First-principles data

Calculations on Cu6La2CaBa3O13 (Cm, No. 8) with r2SCAN+U yield a formation energy of -2.12 eV per atom.
With DFT (r2SCAN), we obtain for ReEu6O12 (R-3, No. 148) a formation energy of -2.95 eV per atom.
Calculations on MgCaGeCl6 (P42nm, No. 102) with r2SCAN+rVV10 yield a formation energy of -1.95 eV per atom.
Calculations on GaRhCe (Pnma, No. 62) with DFT (r2SCAN) yield a formation energy of -0.87 eV per atom.
With DFT (r2SCAN), we obtain for Au4CuSc (P4/mmm, No. 123) a formation energy of -0.40 eV per atom.
Calculations on Co2NiCuN (P4/mmm) with DFT (r2SCAN) yield a formation energy of 0.05 eV per atom.
With r2SCAN+rVV10, we obtain for AuIn5Se8 (F-43m) a formation energy of -0.59 eV per atom.
With r2SCAN+rVV10, we obtain for PaLa3K4S8 (R-3m, No. 166) a formation energy of -2.07 eV per atom.